Calculations on Tb$_{4}$OsCl$_{4}$ (space group #15) with r2SCAN+rVV10 (remark: 4f levels left out) yield a calculated least direct gap of 0.80 eV, a calculated band gap with spin-orbit coupling of 0.63 eV and a calculated least direct gap with spin-orbit coupling of 0.70 eV.